We ran DFT (r2SCAN) on a neutral F vacancy (3-fold site) in MgAgF4 (P21/c) (24-atom cell) (remark: doubtful: the average over energy may be far from the value at the Fermi level itself, and can even change the other way) and found that its electronic DOS in a window of about ±0.4 eV centered on the Fermi energy is 0.339 states/eV per atom.

When a neutral O interstitial in TiW (R3) (32-atom cell) is calculated with DFT (r2SCAN) (remark: doubtful: the average over energy may be far from the value at the Fermi level itself, and can even change the other way), the electronic DOS in a window of about ±0.4 eV centered on the Fermi energy is 0.921 states/eV per atom.